First-principles data

* (NH4)2Zn2P6O18·8H2O (space group P-1, No. 2): r2SCAN+rVV10 electron effective mass 0.51 m_0
* Hf4InN (space group P2/m): r²SCAN CIE L* 77, CIELAB red-green coordinate a* 1, b* value 4, C* 4